According to PBEsol, the band of the antisymmetric Si-H stretch of SiH3 bonded to Ge (2 modes per cell) at the reacting site after the step SiH3CH3(g) → SiH3* + CH3* (at the two atoms of one dimer (bare Ge and bare Ge)) on otherwise H-covered Si(001)-2×1 (2.4 nm² cell) (remark: not checked against measurements; the product may have lower forms; rough, from few k-points) has an infrared intensity (per cell, summed over both in-plane directions) of 180 km/mol.